compound, symmetry, case, functional, remark, result, experimental value
VHfNbC3, P3m1, -, MACE-MPA-0 (machine-learned potential), -, Voigt–Reuss–Hill shear modulus 175.8 GPa; E_VRH 438.5 GPa; elastic stiffness coefficient c11 514.0 GPa; elastic stiffness coefficient c12 160.8 GPa; elastic stiffness coefficient c13 193.9 GPa; elastic stiffness coefficient c33 474.1 GPa, -
RhNi₃, "Pmmn, #59", -, DFT-PBEsol, -, bulk modulus 238 GPa, -
"Pt₃O₄ (platinum(II,IV) oxide)", "Pm3̄n, #223", -, HSE03, -, "near-Fermi-level density of states (DOS, window half-width ≈ 0.4 eV) 0.405 states/eV per atom", -
Pb₃Cd₃S₅Se, "P1, #1", "neutral Pb-on-S antisite (site 3 of 5), 24-atom cell, from the pure elements", DFT-HSE06, doubtful: it includes the strain energy of another functional's geometry, defect formation enthalpy ΔHf 3.58 eV, -
Ba2CuO3, Immm, -, DFT-r2SCAN, -, atomic volume 17.0 Å^3/atom, -
HfPdCu, "I4mm, #107", -, DFT-HSE06, -, calculated electronic band gap 0.00 eV, -
YScGa, "P4/nmm, #129", "neutral Ga-on-Y antisite, 24-atom cell", DFT-r2SCAN, -, "near-Fermi-level density of states (DOS, window half-width ≈ 0.4 eV) 0.914 states/eV per atom", -
Rb₂TcF₆, "P3̄m1, #164", "neutral Tc interstitial, 27-atom cell", DFT-HSE06, "doubtful: the average over energy may be far from the value at the Fermi level itself, and can even change the other way", "near-Fermi-level density of states (DOS, window half-width ≈ 0.4 eV) 0.224 states/eV per atom", -
Fe3Si4, C2/m, -, DFT-PBEsol, -, atomic volume 12.4 Å^3/atom, -
Th3P4-type zirconium(IV) nitride, -, -, evGW0@r2SCAN, -, calculated widest DOS gap near the Fermi level EF 1.121 eV; calculated energy gap between occupied and unoccupied states 1.121 eV, "band gap 1.6 eV (cubic Th3P4 type, direct; spectroscopy combined with theory, soft X-ray spectroscopy)"
MgYHgTl, F-43m, "(110) surface, 7.6 Å film", DFT-r2SCAN, -, calculated electronic band gap 0.00 eV, -
In₅Al₂Sb₇, "Imm2, #44", "Sn substituting for Sb (site 3 of 4), 1 in 14", DFT-HSE06, -, calculated widest DOS gap near the Fermi level EF 0.345 eV; calculated energy gap between occupied and unoccupied states 0.000 eV, -